Simulation summary

[r²SCAN and r²SCAN+rVV10] tungsten(IV) sulfide (WS2) [P-6m2]: static relative permittivity = 10.2
[r²SCAN with spin–orbit coupling] CuScW2O8 [P-1] (remark: The undoped crystal's own electrons and holes change the coefficient by 10 μV/K or more up to 10¹⁹ per cm³ at 900 K, and the second set's often at heavier doping and lower temperature too. Those values, of which some even have their sign reversed, hang on the gap, and on giving electrons and holes the same relaxation time. r2SCAN usually makes a gap too narrow. HSE06 gives these bands a gap of 2.08 eV): intrinsic carrier density at 600 K = 1.8e+16 cm^-3, intrinsic carrier density at 900 K = 1.3e+18 cm^-3
[HSE06 with spin–orbit coupling] Li2SeO4·H2O [P21], holes (remark: The holes are so heavy that they may hop rather than move in bands, which the calculation assumes): (S²σ/τ)_max at T = 300 K = 6.0 ×10¹⁰ W/(m K² s), (S²σ/τ)_max at T = 600 K = 5.3 ×10¹⁰ W/(m K² s), (S²σ/τ)_max at T = 900 K = 5.6 ×10¹⁰ W/(m K² s)
[r²SCAN] CaAg2F8 [I422]: average self-force constant of Ag = 487 N/m, average self-force constant of Ca = 119 N/m, average self-force constant of F = 129 N/m
[r²SCAN+U and HSE06] Na2Fe(SO4)2·2H2O [P21/c]: strongest IR peak position = 3345 1/cm, integrated IR intensity (strongest peak) = 4132 km/mol, total infrared intensity = 15687 km/mol, highest polar longitudinal optical phonon frequency = 3427 1/cm
[r²SCAN] Ba2Cu(AsO4)2 [C2/m]: mean atomic volume = 17.2 Å3/atom
[HSE06 with spin–orbit coupling] Na14Cd2O9 [P-3], free holes (remark: The holes are so heavy that they may hop rather than move in bands, which the calculation assumes): thermoelectric power at 900 K and a carrier density of 1e+18 cm⁻³ = 934 μV K⁻¹, thermoelectric power at 900 K and a carrier density of 1e+19 cm⁻³ = 736 μV K⁻¹, thermoelectric power at 900 K and a carrier density of 1e+20 cm⁻³ = 537 μV K⁻¹, thermoelectric power at 900 K and a carrier density of 1e+21 cm⁻³ = 339 μV K⁻¹
[HSE06 with spin–orbit coupling] alpha-LiNbWO6, free holes: thermoelectric power at 600 K and a carrier density of 1e+18 cm⁻³ = 692 μV K⁻¹, thermoelectric power at 600 K and a carrier density of 1e+19 cm⁻³ = 494 μV K⁻¹, thermoelectric power at 600 K and a carrier density of 1e+20 cm⁻³ = 297 μV K⁻¹, thermoelectric power at 600 K and a carrier density of 1e+21 cm⁻³ = 111 μV K⁻¹
[r²SCAN] SrZnAsF [P4/nmm], T = 300 K: lattice component of thermal conductivity (κ_l) = 4.3 W/m·K, isotopically pure κ_ph = 4.3 W/m·K, lattice contribution to the thermal conductivity with 100 nm grains = 3.0 W/m·K, thermal diffusivity of the lattice = 2.1 mm²/s, constant-volume heat capacity = 2.04 MJ/(m³ K), heat-capacity-weighted relative anharmonic linewidth (% of phonon frequency) = 2.2
[r²SCAN+U] InCr2VO6 [R3], T = 300 K: 3rd-order/2nd-order force ratio in percent for thermal displacements with classical statistics = 15, percent of heat-carrying phonon scattering due to four-phonon processes = 2, tunnelling contribution as a percentage of thermal conductivity = 2
[HSE06] SrInF5 [C2/c]: high-frequency dielectric constant = 1.96, refr. index = 1.40, birefringence = 0.009, below-bandgap Fresnel reflectance = 0.028, high-frequency polarizability α_∞ = 7.24 Å³ per formula unit
[r²SCAN with spin–orbit coupling] tetradymite-type Bi2TeSe2, electrons as charge carriers (remark: The undoped crystal's own electrons and holes change the coefficient by 10 μV/K or more up to 10¹⁸ per cm³ at 300 K, up to 10¹⁹ at 600 K and up to 10²⁰ at 900 K, and the second set's often at heavier doping and lower temperature too. Those values hang on the gap, and on giving electrons and holes the same relaxation time. r2SCAN usually makes a gap too narrow. HSE06 gives these bands a gap of 0.19 eV): thermoelectric power at 300 K and a carrier density of 1e+18 cm⁻³ = -165 μV K⁻¹, thermoelectric power at 300 K and a carrier density of 1e+19 cm⁻³ = -90 μV K⁻¹, thermoelectric power at 300 K and a carrier density of 1e+20 cm⁻³ = -43 μV K⁻¹